| formula | case | method | min. Ga-F Wiberg bond order (WBO) | highest gallium–fluorine Wiberg bond order | smallest Wiberg bond order among the Ga–OH2 bonds | largest Wiberg index between gallium and any aqua ligand |
|---|---|---|---|---|---|---|
| [GaF3(H2O)3] in aqueous solution | octahedral, S = 0 | ωB97M-V/SMD//B3LYP-D4 with no outer waters | 0.50 | 0.52 | 0.30 | 0.33 |